We ran DFT (r2SCAN) on slip along [100] on the (001) plane of O2Sn (P42/mnm, No. 136) (interlayer distance across the slip plane: 1.60 Å) (remark: not checked against measurements) and found that its unstable stacking fault energy (relaxed only along the normal) is 4561 mJ/m², its fraction of the slip at the energy's maximum (relaxed only along the normal) is 0.5 and its greatest restoring stress (relaxed only along the normal) is 32.09 GPa. We ran RPBE on rescaled r2SCAN geometries on a freestanding 1.19-nm-diameter nanowire oriented along the [10-10] direction of CW (P-6m2, No. 187) (W27C27 per period, 54 atoms in total) (remark: this method missed its lab check on elements' work functions) and found that its work function is 4.27 eV. We ran HSE06 on r2SCAN+rVV10 geometries on P21/c ZrO2 with 6.25% of the cations replaced by Sc, charge-balanced by O vacancies at 1.56% site concentration (epitaxially strained to the (001) plane of the polar phase at +3% biaxial strain, in its own lowest-energy orientation, single Zr30Sc2O63 SQS) (remark: not checked against measurements) and found that its computed band gap (counting any defect levels) is 4.97 eV. When the O vacancy in ordered Hf0.5Zr0.5O2 (Pc, No. 7) (on the O sublattice with 2 Hf and 2 Zr neighbours, average bond length 2.19 Å, total magnetization 0 μB for q = 0 and 1 μB for q = -1, in a metastable structure at q = 0) is calculated with DFT (r2SCAN) (remark: such values missed their lab check), the relaxation energy (charge 0, from the geometry of charge -1) is 0.78 eV, the Huang Rhys factor (charge 0, from the geometry of charge -1) is 19, the effective phonon energy (charge 0, along the 0/-1 configuration coordinate) is 31 meV and the effective phonon energy (charge -1, along the 0/-1 configuration coordinate) is 28 meV. When thermal ALD of Ru on Ru(0001) from Ru(CH2CHCHCH2)(PhEt), then (CH3)2NNH2 (doses: 10 Pa for 2 s then 100 Pa for 10 s, with 5 s purges, PhEt: ethylbenzene) is calculated with a mean-field microkinetic model on rev-vdW-DF2 (worse than guessing on published processes) (remark: this model missed its lab check; the precursor already loosens a ligand as it lands; the model has no sink for the precursor's carbon, so any that stays limits growth; no growth of Ru, with solid C favoured; that may be false, as this functional puts deposition too far uphill; deposition starts late, within 200 more cycles), the net Ru growth per cycle (400 °C) is 0.00 atoms/nm². We ran r2SCAN+rVV10//rev-vdW-DF2 on the CH3C(ads) layer on TiSi(210) (Si-term., b < c < a) (slab cell with a surface area of 0.97 nm²) (remark: not checked against measurements; the surface itself rearranges) and found that its mean formation energy per adsorbate (10.3 per nm², against CH4(g) and H2(g)) is 2.65 eV. When Hf3P (P42/n, No. 86) is calculated with r2SCAN+rVV10//rev-vdW-DF2 (remark: not checked against measurements), the formation energy (from solid Hf and black phosphorus) is -0.88 eV per atom. We ran HSE06 on r2SCAN geometries on an O atom (bonded to 4 In; 2.92 Å from the defect) at an O vacancy holding two H (charge 0; as two H on metals; the missing O was bonded to 1 In and 2 Ga; nearest metals Ga at 1.8 Å, In at 2.2 Å, Ga at 2.5 Å, Ga at 2.9 Å and Ga at 3.5 Å) in amorphous InGaO_x (In/Ga = 3/1) (remark: such values missed their lab check; a learned potential made the glass; the sign means little, as η is near 1) and found that its quadrupole coupling C_Q of ¹⁷O is 2.88 MHz. We ran r2SCAN on HSE06 geometries on P at the Al position in α-Al2O3 (R-3c, No. 167) (charge +1, spin 1/2, about C3 symmetry, nucleus: P with 3 O at 1.64 Å, part of the defect and with the most spin) (remark: this charge is never the stable one) and found that its net spin on the atom (in its Voronoi cell) is 0.477 electrons. We ran LC-ωPBE-D3(BJ)/SMD//B3LYP-D4 on Si cluster model Si(SiH3)(OH)F-SiH3 undergoing Si-Si oxidation by aqueous peroxyacetic acid (reactants plus 3 explicit H2O, etchant conc. 1 M, multistep oxidative route) (remark: this method missed its lab check) and found that its Gibbs energy barrier at 25 °C (largest rise from the reactants or any minimum reached first) is 77.3 kJ/mol and its log10 of the Eyring rate per bond in s⁻¹ (25 °C, 1 mol/L of etchant) is -0.8. When an unsupported (100) nanosheet comprising 6 cationic layers of m-HfO2 (P21/c) (1 O replaced by 2 Cl apiece on each surface per 27 Å² cell) is calculated with r2SCAN on r2SCAN+rVV10 geometries (remark: not checked against measurements), the surface energy (mean of both faces, relative to the crystal and free HCl and H2O at 0 K) is 1.16 J/m², the energy relative to the bulk monoclinic (P21/c) phase and free HCl and H2O at 0 K is 328.3 meV per cation, the energy change from the bare film (per O replaced by 2 Cl, taking up HCl and giving off H2O, negative if favorable) is -1.366 eV and the magnitude of the difference between its faces' vacuum levels is 0.00 eV. We ran PBEsol + Landauer transport on S-decorated asymmetric Σ75 (3 -4 0)/(2 -11 10) GB (52.2°) in fcc Cu (most stable arrangement found, 4.17 solute atoms per nm²) (remark: the same calculation in r2SCAN missed its lab check on pure metals' clean boundaries; the solute changed the boundary's structure; a lower structure may exist) and found that its specific resistance added to the clean boundary's is 0.418 fΩ m², its specific resistance is 0.613 fΩ m², its mean electron reflection probability is 41.8 % and its Landauer conductance per area is 0.6809 ×10¹⁵ S/m². We ran r2SCAN ΔSCF on an O atom (neighbours Ga at 1.86 Å (which has 4 O), Zn at 1.95 Å (4 O), In at 2.11 Å (5 O)) in InGaZnO4 in a low-density amorphous state at 5.24 g/cm³ (quenched sample no. 1, free of defects) (remark: not checked against measurements; a learned potential made the glass) and found that its core-level O 1s binding-energy shift (relative to its element's mean in the defect-free film) is -0.17 eV. When C15 ZrMo2 (Fd-3m) is calculated with DFT (r2SCAN) (remark: not checked against measurements), the ballistic conductance per area (across the (001) plane) is 0.621 ×10¹⁵ S/m², the ballistic conductance per area (across the (110) plane) is 0.627 ×10¹⁵ S/m², the ballistic conductance per area (across the (111) plane) is 0.610 ×10¹⁵ S/m² and the ballistic conductance per area (mean over all planes) is 0.624 ×10¹⁵ S/m². We ran DFT-PBEsol on polar orthorhombic ZrO2 (space group 29) with cation-site La at 12.5% and compensating O vacancies on 3.12% of the O sublattice ((111) film, 0% epitaxial strain, one Zr28La4O62 SQS supercell) (remark: not checked against measurements; the polar phase is strongly distorted) and found that its mean static permittivity (at fixed strain) is 31.8, its static permittivity normal to the film (at fixed strain) is 28.3, its mean optical permittivity is 5.39, its static permittivity along the long axis a (at fixed strain) is 25.2, its static permittivity along b (at fixed strain) is 33.1 and its static permittivity along the polar axis c (at fixed strain) is 37.2. When an In atom (bonded to 5 O at 2.06 to 2.16 Å) in amorphous InZnO_x (In/Zn = 1/1) (quenched sample no. 2, free of defects) is calculated with DFT (r2SCAN) (remark: such values missed their lab check, which had only other elements; a learned potential made the glass), the quadrupole coupling C_Q of ¹¹⁵In is 81 MHz and the field-gradient asymmetry η is 0.69. We ran DFT (r2SCAN) on the CSL Σ=3 asymmetric tilt boundary in fcc Rh, with (77-5) of one grain facing (-1 -1 11) of the other and a common [1-10] tilt axis and found that its shortest Rh-Rh distance is 2.55 Å. We ran RPBE on the Mo adatom on Si-terminated A15 Mo3Si(111) (ideal cut, lowest-energy termination) (remark: the same calculation in r2SCAN missed its lab check on pure metals' adatoms; its lowest form is Mo on Si's site plus Si adatom; a lower path may exist; this ideal face wouldn't be stable in equilibrium) and found that its migration barrier is 1.64 eV, its activation energy of diffusion, formation plus migration (stoichiometric crystal at 300 °C) is 2.18 eV and its migration barrier counted from the lowest metastable state on its path is 1.53 eV. When a rhodium adatom on iridium (110) is calculated with transition-state theory on r2SCAN+rVV10 with PBEsol's prefactor (remark: this method missed its lab check on barriers; the program warned about an electronic state; the slab's magnetism may be an artefact), the rate per path of hopping in the easiest direction (25 °C) is 0.11 s⁻¹, the rate per path of hopping in the easiest direction (100 °C) is 48 s⁻¹, the rate per path of hopping in the easiest direction (250 °C) is 46000 s⁻¹ and the rate per path of hopping in the easiest direction (400 °C) is 2.1e+06 s⁻¹. We ran LDA + Kubo-Greenwood on PBEsol geometries on B randomly substituted for Si in NiSi (Pnma, No. 62) (3.1 defects per 100 lattice sites, i.e. 6% of the Si sublattice, static lattice, directionally averaged) (remark: not checked against measurements; the extrapolation to zero broadening is over 20% unsure) and found that its residual resistivity is 10.4 μΩ cm and its residual resistivity per defect concentration is 3.3 μΩ cm per % of sites. When the reaction Si-H* + SiMe3(NHSiMe3) → Si-SiMe3* + SiMe3(NH2) (ligand exchange on a hydrogen-ended surface) on Si(100)-(2×1), with one H on each dimer atom (1.18 nm² cell) is calculated with rev-vdW-DF2//r2SCAN+rVV10 (remark: not checked against measurements), the activation barrier (from the adsorbed state) is 1.46 eV, the transition-state energy (relative to the separated reactants) is 0.94 eV, the reverse barrier (from the adsorbed products) is 1.16 eV and the overall barrier (largest rise from any state to a later one, desorption included) is 1.46 eV. We ran ωB97M-V//ωB97X-D3(BJ) on the gas-phase dissociation PH2Cl⁺ → PH2 + Cl⁺ (remark: not checked against measurements) and found that its dissociation energy at 0 K is 6.69 eV. When 1-hexene adsorbed on bare Mo(110) slab (in-plane cell area 1.12 nm²) is calculated with RPBE//r2SCAN+rVV10 (remark: not checked against measurements), the molecular adsorption energy (negative if bound) is -0.54 eV. We ran TASK on interstitial H near the interface of SiO2 on Si0.75Ge0.25(110) strained to Si (0.6 Å into the Si0.75Ge0.25 from interface 2, bonded to 2 Si at charge +1, bonded to 1 Si at charge -1) (remark: one site in one model; the same calculation in HSE06 missed its lab check) and found that its effective correlation energy U (charge 0) is -0.31 eV.